Calculated properties

At the PBE0-D3(BJ)/SMD//B3LYP-D4 with 12 explicit outer waters level, H⁺ release from aqueous [CoCl(H₂O)₅]⁺ with elimination of H₂O to form dissolved [CoCl(OH)(H₂O)₃] (remark: the same calculation in ωB97M-V/SMD missed its lab check; the method's mean absolute error on like measurements is 2.2 log units) shows an acidity constant pK_a at 25 °C of 7.8.

According to DLPNO-CCSD(T)/CBS//B3LYP-D4 plus ωB97M-V/SMD solvation with no outer waters and a literature proton hydration energy, the aqueous equilibrium [Zn(C2H4NO2)(H2O)4]⁺ ⇌ [Zn(C2H4NO2)(OH)(H2O)3] + H⁺ (ligand, in any protonation state: glycinate) (remark: the same calculation in ωB97M-V/SMD missed its lab check; the method's mean absolute error on like measurements is 4.4 log units) has an acidity constant pK_a at 25 °C of 11.1.

At the ωB97M-V/SMD//B3LYP-D4 with no outer waters and a literature proton hydration energy level, the aqueous equilibrium [Cr(OH)(H2O)4]⁺ ⇌ [Cr(OH)2(H2O)3] + H⁺ (remark: this method missed its lab check; the method's mean absolute error on like measurements is 4.1 log units) shows an acidity constant pK_a at 25 °C of 9.5 and a ΔG° of reaction at 25 °C of 54.1 kJ mol⁻¹.

According to PBE0-D3(BJ)/SMD//B3LYP-D4 with 12 explicit outer waters, the aqueous equilibrium [Cu(C3H4N2)(H2O)2]⁺ ⇌ [Cu(C3H4N2)(OH)] + H2O + H⁺ (ligand, in any protonation state: imidazole) (remark: the same calculation in ωB97M-V/SMD missed its lab check; the method's mean absolute error on like measurements is 2.2 log units; a structure keeps a stray imaginary mode) has an acidity constant pK_a at 25 °C of 7.0.

According to ωB97M-V/C-PCM//B3LYP-D4 with no outer waters and a literature proton hydration energy, the loss of H⁺ and 2 H₂O from [Ce(C₆H₄O₂)(H₂O)₇]⁺ in water to give [Ce(C₆H₄O₂)(OH)(H₂O)₄] (ligand, in any protonation state: catecholate) (remark: the same calculation in ωB97M-V/SMD missed its lab check) has an acidity constant pK_a at 25 °C of 11.1.

At the r2SCAN-D4/SMD//B3LYP-D4 with no outer waters and a literature proton hydration energy level, the aqueous equilibrium [Al(C2HO4)(H2O)4]²⁺ ⇌ [Al(C2O4)(H2O)4]⁺ + H⁺ (ligand, in any protonation state: oxalate) (remark: the same calculation in ωB97M-V/SMD missed its lab check; the method's mean absolute error on like measurements is 4.0 log units) shows an acidity constant pK_a at 25 °C of -7.5.

According to r2SCAN-D4/SMD//B3LYP-D4 with no outer waters and a literature proton hydration energy, the solution-phase equilibrium [SnCl(H₂O)₃]⁺ ⇄ [SnCl(OH)(H₂O)₂] + H⁺ (solvent: water) (remark: the same calculation in ωB97M-V/SMD missed its lab check; the method's mean absolute error on like measurements is 4.0 log units) has an acidity constant pK_a at 25 °C of 2.5.

At the ωB97M-V/C-PCM//B3LYP-D4 with no outer waters and a literature proton hydration energy level, [Cu(C₃H₄N₂)(H₂O)₄]2+ = [Cu(C₃H₄N₂)(OH)(H₂O)₃]+ + H+ (aqueous) (ligand, in any protonation state: imidazole) (remark: the same calculation in ωB97M-V/SMD missed its lab check) shows an acidity constant pK_a at 25 °C of 3.2.

According to PBE0-D3(BJ)/SMD//B3LYP-D4 with 12 explicit outer waters, the reaction [Pt(OH)₅(H₂O)]⁻(aq) ⇌ [Pt(OH)₆]²⁻(aq) + H⁺(aq) (remark: the same calculation in ωB97M-V/SMD missed its lab check; the method's mean absolute error on like measurements is 2.2 log units) has an acidity constant pK_a at 25 °C of 6.4.

According to PBE0-D3(BJ)/SMD//B3LYP-D4 with no outer waters and a literature proton hydration energy, the deprotonation of aqueous [Ga(C₂H₈N₂)(H₂O)₄]³⁺ to give [Ga(C₂H₈N₂)(OH)(H₂O)₃]²⁺ and H⁺ (ligand, in any protonation state: ethylenediamine) (remark: the same calculation in ωB97M-V/SMD missed its lab check; the method's mean absolute error on like measurements is 4.1 log units) has an acidity constant pK_a at 25 °C of -0.7.

According to PBE0-D3(BJ)/SMD//B3LYP-D4 with no outer waters and a literature proton hydration energy, the acid ionization C₆H₁₀NO₆⁺(aq) ⇌ H⁺(aq) + C₆H₉NO₆(aq) (ligand, in any protonation state: nitrilotriacetate) (remark: the same calculation in ωB97M-V/SMD missed its lab check; the method's mean absolute error on like measurements is 3.8 log units) has an acidity constant pK_a at 25 °C of 1.8.

According to DLPNO-CCSD(T)/CBS//B3LYP-D4 plus ωB97M-V/SMD solvation with no outer waters and a literature proton hydration energy, the aqueous equilibrium [VOF2(OH)(H2O)2] ⇌ [VO2F2]⁻ + 2 H2O + H⁺ (remark: the same calculation in ωB97M-V/SMD missed its lab check; the method's mean absolute error on like measurements is 4.4 log units; a large T1 diagnostic) has an acidity constant pK_a at 25 °C of -6.1.

According to ωB97M-V/C-PCM//B3LYP-D4 with no outer waters and a literature proton hydration energy, the reaction [Mn(OH)₃(H₂O)]⁻(aq) ⇌ [Mn(OH)₄]²⁻(aq) + H⁺(aq) (remark: the same calculation in ωB97M-V/SMD missed its lab check) has an acidity constant pK_a at 25 °C of 18.6.

At the ωB97M-V/C-PCM//B3LYP-D4 with no outer waters and a literature proton hydration energy level, the aqueous equilibrium [Zn(C4H5O6)(H2O)4]⁺ + H2O ⇌ [Zn(C4H4O6)(H2O)5] + H⁺ (ligand, in any protonation state: L-tartrate) (remark: the same calculation in ωB97M-V/SMD missed its lab check) shows an acidity constant pK_a at 25 °C of -1.3.

At the r2SCAN-D4/SMD//B3LYP-D4 with no outer waters and a literature proton hydration energy level, [MoO(H₂O)₅]2+ = [Mo(OH)₃(H₂O)₃]+ + H+ (aqueous) (remark: the same calculation in ωB97M-V/SMD missed its lab check; the method's mean absolute error on like measurements is 4.0 log units) shows an acidity constant pK_a at 25 °C of -5.0.

According to PBE0-D3(BJ)/SMD//B3LYP-D4 with no outer waters and a literature proton hydration energy, the aqueous equilibrium C3H8NO2S⁺ ⇌ C3H7NO2S + H⁺ (ligand, in any protonation state: L-cysteinate) (remark: the same calculation in ωB97M-V/SMD missed its lab check; the method's mean absolute error on like measurements is 3.8 log units) has an acidity constant pK_a at 25 °C of 1.9.